Calculated properties

corundum-type gallium oxide, $\mathrm{Al_{Ga}}$, uncharged defects at 1E20/cm3, mean over crystal directions | HSE06 (partly with r2SCAN force constants) + T-matrix and Boltzmann transport (remark: the same calculation in r2SCAN missed its lab check) | κ$_{ph}$ at T = 200 K 24.0 W m-1 K-1 | κ$_{ph}$ at T = 400 K 10.4 W m-1 K-1 | κ$_{ph}$ at T = 600 K 6.82 W m-1 K-1
amorphous SiO$_2$ surface with an OH density of 4.1 nm⁻², reaction O-H* + MoO2Cl2 → O-MoO2Cl* + HCl at a full inhibitor layer of benzotriazole (bound by benzotriazole + OH* → C6H4N3* + H2O; 2.1 per nm²), less one molecule per cell,, supercell area 1.45 nm², p$_{gas}$ = 10 Pa | transition-state theory on HSE06-D3(BJ)//r2SCAN+rVV10 (remark: not checked against measurements; one patch of a glass that a learned potential made; the reference layer relaxed to a lower form; the slab has a lower form; with estimated vibrations) | log10 of net reaction events per site per second at 250 °C, disregarding competing reactions -2.0 | log10 of net reaction events per site per second at 400 °C, disregarding competing reactions -1.6 | log10 of net reaction events per site per second at 550 °C, disregarding competing reactions -1.4
amorphous phase of In-Ga-Zn-O with 1:3:2 cation stoichiometry, O atom (neighbours Ga at 1.82 Å (which has 4 O), Zn at 1.89 Å (4 O), In at 2.10 Å (5 O); 2.66 Å from the defect) at interstitial H (charge -1; as H on metal; nearest metals Zn at 1.8 Å, In at 1.9 Å, Ga at 2.7 Å, In at 3.2 Å and Ga at 3.2 Å) | r²SCAN (remark: not checked against measurements; a learned potential made the glass; usually not the lowest form at this charge; without the cell's charged background, about 0.2 eV higher per unit of positive charge; with the core hole its sign may differ) | initial-state contribution to the O 1s binding energy shift from the average over O atoms in the defect-free film -0.73 eV | defect-induced initial-state shift in the O 1s binding energy of the same atom -0.54 eV
cyclo[C(CH3)CH2CH2CH2CH] adsorbed on Si-terminated ZrSi2(021) (axes c < a < b) | rev-vdW-DF2 (remark: this method missed its lab check on binding energies) | ΔG$_{ads}$ (harmonic approximation, 200 °C, 10 Pa) 0.30 eV | ΔG$_{ads}$ (harmonic approximation, 300 °C, 10 Pa) 0.58 eV | ΔG$_{ads}$ (harmonic approximation, 400 °C, 10 Pa) 0.86 eV
Si-O cleavage by aqueous acetic acid in a Si(OH)$_3$-OSiH$_3$ cluster representing SiO$_2$, 3 additional explicit H₂O, etchant at 1 mol L⁻¹, associative reaction path | ωB97M-V/SMD//B3LYP-D4 (remark: this method missed its lab check) | gas-phase electronic energy term in the Gibbs free energy barrier ΔG‡ at 25 °C 2.1 kJ mol⁻¹ | solvation contribution to the Gibbs free energy of activation (implicit solvent, 25 °C) 2.0 kJ mol⁻¹ | contribution of the zero-point energy change to the free energy of activation at 25 °C 13.9 kJ mol⁻¹ | thermal enthalpy contribution to ΔG‡ at 25 °C -6.5 kJ mol⁻¹ | entropic contribution (−TΔS‡) to the Gibbs free energy of activation at 25 °C 67.7 kJ mol⁻¹
amorphous TiO2 with 4.1 OH per nm², reaction O-H* + MoCl5 → O-MoCl4* + HCl at a full inhibitor layer of acetic acid (bound by AcOH + OH* → C2H3O2* + H2O; 4.1 per nm²), less one molecule per cell,, 1.46 nm² cell, gas at 10 Pa | transition-state theory on rev-vdW-DF2//r2SCAN+rVV10 (remark: not checked against measurements; from a constrained structure, not a true saddle; one patch of a glass that a learned potential made; with estimated vibrations) | Arrhenius activation energy at 400 °C, relative to the adsorbed state 0.23 eV | decadic logarithm of the rate coefficient in s⁻¹ for reaction out of the adsorbed state at 400 °C 11.5 | log10 of the reaction probability per surface collision at 400 °C -0.3
clean TiN(100) surface, reaction [CH3S]* + Ru(tmm)(CO)3 → [CH3S]Ru(tmm)(CO)2* + CO (Ru(tmm)(CO)3 = tricarbonyl(trimethylenemethane)ruthenium) at a full inhibitor layer of methanethiol (bound by MeSH → CH3S* + ½ H2; 6.2 per nm²), simulation cell cross-section 1.78 nm² | rev-vdW-DF2//r2SCAN+rVV10 (remark: not checked against measurements; its electronic state is in doubt) | reaction energy from the separated reactants to the adsorbed products 1.18 eV
hydrogenated amorphous silicon carbonitride (SiCN:H) with 39% H (modelled as Si36N22C28H54), reaction Si-C + HCl → Si-Cl + H-C of one molecule with one Si-C bond, at one 1.92 Å bond picked for a low transition state, with the attacked Si bonded to 2 N and 2 C, and the leaving C to 1 H and 3 Si at angles of 93°, 102° and 146° to the bond | r2SCAN on r2SCAN+rVV10 geometries (remark: not checked against measurements; the glass is a bond-switching model) | encounter complex energy relative to the infinitely separated molecule and glass -0.13 eV
reaction 6 Al(C2H5)3(g) + 1/2 [ScCl3]2(g) → Al3Sc(s) + 3 Al(C2H5)2Cl(g) + 12 C2H4(g) + 6 H2(g) | RPBE//rev-vdW-DF2 (remark: this method missed its lab check, putting depositions too far uphill) | ΔE$_{rxn}$ (electronic) 9.18 eV | Δ$_r$G at 200 °C, p$_i$ = 1 bar for every gas -1.32 eV | Δ$_r$G at 300 °C, p$_i$ = 1 bar for every gas -3.16 eV | Δ$_r$G at 400 °C, p$_i$ = 1 bar for every gas -4.98 eV
a single Ir adatom on Ta(110) under 1.5% of biaxial compression | RPBE (remark: the same calculation in r2SCAN+rVV10 missed its lab check on metal adatoms) | E$_{ad}$, free-atom reference (negative for exothermic adsorption) -7.624 eV
a shorted capacitor of wurtzite AlN (0001) between Mo(110) electrodes, 12 cation planes thick, bcc Mo strained to fit the film, abrupt single-domain model, planes counted from the interface that the polarization points away from | r2SCAN+rVV10 (remark: not checked against measurements) | layer-averaged cation Bader charge (cation layer 1) 2.38 e | layer-averaged cation Bader charge (cation layer 2) 2.40 e | layer-averaged cation Bader charge (cation layer 3) 2.40 e | layer-averaged cation Bader charge (cation layer 4) 2.40 e | layer-averaged cation Bader charge (cation layer 5) 2.40 e | layer-averaged cation Bader charge (cation layer 6) 2.40 e
loss of one Cl atom from adsorbed MoCl$_5$ to the Mo(110) surface, leaving MoCl$_4$* and Cl*, at a CH$_3$ precoverage of 7.1 per nm², cell cross-section 1.12 nm^2 | harmonic transition-state theory on RPBE//rev-vdW-DF2 (remark: the layer rearranges into a higher form than its reference, and a lower one may exist; may be too fast, as any rise to the separated fragments isn't counted) | common logarithm of the reaction probability per surface collision from the gas phase at 300 °C, layer blocking not included -21.3
clean (110) surface of tungsten, reaction Hf(NMe2)4 → C8H23HfN4* + H* (by C-H scission; Hf(NMe2)4 = tetrakis(dimethylamido)hafnium) at a full inhibitor layer of iodoethane (bound by EtI → C2H4* + I* + ½ H2; 2.7 per nm²), less one molecule per cell,, supercell area 1.48 nm², p$_{gas}$ = 10 Pa | transition-state theory on rev-vdW-DF2//r2SCAN+rVV10 (remark: not checked against measurements; the inhibitors move aside, over an unknown barrier; the reference layer relaxed to a lower form; with estimated vibrations) | Arrhenius activation energy at 250 °C, relative to the adsorbed state 0.66 eV | decadic logarithm of the rate coefficient in s⁻¹ for reaction out of the adsorbed state at 250 °C 2.2 | common logarithm of the rate coefficient for the reverse process (per second) at 250 °C -0.5 | log10 of the reaction probability per surface collision at 250 °C -9.8
m-hafnium oxide, $\mathrm{B_{i}}$, spin magnetic moments of 1 and 0 μB in charge states -2 and -3, respectively, metastable in charge state -2 | HISS (remark: one charge is never the lowest (negative U)) | offset ΔQ of the potential energy curve minima for charge states -2 and -3 2.75 amu^½ Å | largest single-atom relaxation between charge states -2 and -3 0.22 angstrom
gas-phase dissociative electron attachment e⁻ + MoMeF2 → MoMeF + F⁻ | CCSD(T)//ωB97X-D3(BJ) (remark: not checked against measurements) | minimum energy thermochemically required for the reaction at 0 K 2.10 eV
N adatom on clean GaN(10$\bar{1}$0), adsorbate surface density 1.01 × 10¹⁸ m⁻² | r2SCAN+rVV10 (remark: not checked against measurements; at best metastable, as a reacted form is lower in r2SCAN+rVV10; a bond of the surface opens) | adsorption energy (negative if bound) -2.36 eV | E$_{ad}$ referenced to 0.5 N$_2$ 2.44 eV
tetragonal lead titanate (No. 99), $\mathrm{Ta_{Ti}}$ | r²SCAN | no. of unpaired electrons for defect charge +1 0.0 | no. of unpaired electrons for defect charge 0 1
nickel monoaluminide (NiAl) (No. 221), substrate-free layer, 3.06 nm thick, parallel to the (111) plane, 37 atomic layers, Al-terminated on both sides, T = 300 K, transport along [1$\bar{2}$1] | PBEsol on rescaled r2SCAN geometries (remark: not checked against measurements) | width-normalized ballistic conductance at ΔE$_F$ = -0.2 eV 29.2 G₀/nm | width-normalized ballistic conductance at ΔE$_F$ = -0.1 eV 27.0 G₀/nm | width-normalized ballistic conductance at ΔE$_F$ = +0.1 eV 28.0 G₀/nm | width-normalized ballistic conductance at ΔE$_F$ = +0.2 eV 27.3 G₀/nm
Si(100)-(2×1), with one Cl on each dimer atom, etch step (*Si)2(*SiCl)SiCl + Br2(g) → (*Si)2SiBrCl + *SiBrCl (Br2 breaking the Si-Si dimer bond), 1.18 nm² cell | transition-state theory on HSE06-D3(BJ)//r2SCAN+rVV10 with a ωB97M-V cluster correction (remark: r2SCAN+rVV10 missed its lab check on barriers; a lower path may exist) | log10(r/s⁻¹) for barrier crossing per vacant site from the gas at 1 Torr and 25 °C -10.4 | log10(r/s⁻¹) for barrier crossing per vacant site from the gas at 1 Torr and 250 °C -5.1 | log10(r/s⁻¹) for barrier crossing per vacant site from the gas at 1 Torr and 600 °C -2.1 | log10 of the elementary-step rate constant in s⁻¹ from the adsorbed state at T = 25 °C -3.4 | log10 of the elementary-step rate constant in s⁻¹ from the adsorbed state at T = 250 °C 3.2
Ta2C (P-3m1), Al migration by the interstitial mechanism | PBEsol on r2SCAN geometries (remark: not checked against measurements) | migration barrier within the (001) plane 3.65 eV | upper bound on the barrier to 3D long-range migration, E$_m$ 4.50 eV | transition-state solution energy of Al, highest saddle, vs. elemental bulk Al 8.77 eV
cubic boron arsenide, $\mathrm{V_{B}}$, total spin moment of 2 μB in the -1 charge state and 1 μB in the -2 charge state | HISS (remark: the spin is unsure; such values missed their lab check) | full width at half maximum of the emission band at 0 K for hole capture at charge -2 0.10 eV
polar orthorhombic (Pca21) ZrO2 with Sn on 6.25% of the cation sites and uncompensated vacancies on 3.12% of the O sites, stress-free, one quasi-random Zr30Sn2O62 cell | GGA-PBEsol (remark: not checked against measurements) | B$_{VRH}$ 181 GPa | shear modulus G (VRH) 92 GPa
monoclinic zirconia (No. 14), $\mathrm{Re_{Zr}}$, total spin moment of 1 μB in the -4 charge state and 0 μB in the -5 charge state | HSE06 (remark: one charge is never the lowest (negative U); such energies were too low in their lab check) | E$_{abs}$ for electron photoemission to the conduction band from q = -5 (vertical) 1.23 eV
antipolar Pbca phase of Hf$_{0.5}$Zr$_{0.5}$O$_2$ with Y substituted on 12.5% of the cation sites and 3.12% of the O sites vacant for charge compensation, unstressed, disorder represented by a single Hf$_{14}$Zr$_{14}$Y$_4$O$_{62}$ quasirandom cell | r2SCAN+rVV10 | volume per cation 34.10 Å³